Computed values

Formula, Symmetry, System, Functional, Remark, Substitutional energy [eV]
La5Ga2, C2/c, "Cd substituting for Ga, 1 in 8", PBEsol, -, 0.73
trigonal palladium silicide (Pd2Si), P31m, "indium replacing silicon (site 2 of 2), site fraction 1/9", PBEsol, -, 0.81
Sc4O, Pm-3m, "W substituting for Sc (12-fold site), 1 in 32", PBEsol, -, 0.30
platinum (Pt), -, "substitutional lead, site fraction 1/27", PET-OMAD-S (machine-learned potential), -, 0.10
XA-type Mn2CoGa, -, "aluminum replacing cobalt, site fraction 1/8", PBEsol, doubtful, 0.63
monoclinic Sn5Ge8Si, Cm, "antimony replacing tin (site 2 of 5), site fraction 1/15", vdW-DF3-opt2, -, 0.48
Pd5Sn, C2/m, "Pt substituting for Pd (site 3 of 3), 1 in 30", optB88-vdW, doubtful: it includes the strain energy of another functional's geometry, 0.16
monoclinic LuBiO4 (lutetium bismuth oxide), C2/c, "sulfur replacing oxygen (3-fold site), site fraction 1/16", LDA, doubtful: it includes the strain energy of another functional's geometry, 3.52
triclinic In4Ga2P3Sb3, P1, "aluminum replacing indium (site 2 of 2), site fraction 1/8", r²SCAN, -, -0.27
monoclinic In7As5Sb2, C2/m, "selenium replacing antimony, site fraction 1/4", MACE-MPA-0 (machine-learned potential), -, -1.17
LaRu2In2B, P4/mmm, "P substituting for B, 1 in 4", r²SCAN+SOC, -, -0.82
tetragonal Ga3PAsSb, P-4m2, "tin replacing arsenic, site fraction 1/4", HSE06, doubtful: it includes the strain energy of another functional's geometry, 1.75
HfMnPd6, P4/mmm, "Pt substituting for Pd (next to 4 Hf and 8 Pd), 1 in 24", PBEsol, -, -0.31
rhombohedral SrSc2FeO6 (strontium scandium iron oxide), R-3, "cobalt replacing iron, site fraction 1/4", r²SCAN+rVV10, "doubtful: the cells may differ in a second way, such as a distortion that only some of them made, so their differences needn't come from the stated change", 1.09
rhombohedral Ti3AlC (titanium aluminum carbide), R-3m, "cadmium replacing titanium, site fraction 1/21", r²SCAN, -, 2.80
AgGaTe2, I-42d, "Be substituting for Ag, 1 in 8", HSE06, doubtful, 1.15
MgYGe, I4/mmm, "Sb substituting for Ge, 1 in 10", PBEsol, -, -0.41
A-site-ordered perovskite NaCu3V4O12, -, "cadmium replacing copper, site fraction 1/6", SG4, doubtful: it includes the strain energy of another functional's geometry, -0.46
trigonal molybdenum phosphide (MoP), P3m1, "hafnium replacing molybdenum, site fraction 1/18", rev-vdW-DF2, doubtful: it includes the strain energy of another functional's geometry, -0.83
TaSn3S4Se4, P2/m, "Br substituting for Se (next to 3 Sn), 1 in 8", SevenNet-l3i5 (machine-learned potential), doubtful: it includes the strain energy of another functional's geometry, -0.54
trigonal Hf5TiC3N3, P3m1, "boron replacing carbon (site 1 of 3), site fraction 1/9", SevenNet-l3i5 (machine-learned potential), -, 1.19
tetragonal AgAl3As2Te2, P-4m2, "zinc replacing silver, site fraction 1/4", HSE06, doubtful: it includes the strain energy of another functional's geometry, 0.88
orthorhombic NbVNi intermetallic, Amm2, "tantalum replacing vanadium (site 1 of 3), site fraction 1/12", r²SCAN, -, 0.68
SrAg2GaSn, I4mm, "Cu substituting for Ag, 1 in 10", r²SCAN+rVV10, doubtful: it includes the strain energy of another functional's geometry, 0.12
cubic IrPtSi (iridium platinum silicide), F-43m, "bismuth replacing silicon, site fraction 1/8", vdW-DF3-opt1, doubtful: it includes the strain energy of another functional's geometry, 4.34
orthorhombic PtZn3 intermetallic, Pmmn, "palladium replacing platinum, site fraction 1/8", r²SCAN+rVV10, -, 0.23
Fe5B2Si, I4/mcm, "Pt substituting for Si, 1 in 4", HSE06, -, 1.15
orthorhombic KGa3 intermetallic, F222, "lead replacing gallium (4-fold site), site fraction 1/18", HSE06, doubtful: it includes the strain energy of another functional's geometry, 1.13
antiperovskite Ca3TlN, -, "lead replacing calcium, site fraction 1/24", HSE06, doubtful, 1.08
tetragonal EuFe2Si2 (europium iron silicide), I4/mmm, "lanthanum replacing europium, site fraction 1/5", r²SCAN, doubtful, -0.26
tetragonal TiCuAl intermetallic, I4mm, "zinc replacing copper, site fraction 1/9", r²SCAN+rVV10, -, 0.08
SrRuCoAs2, I-4m2, "Ba substituting for Sr, 1 in 5", HSE06, -, -0.04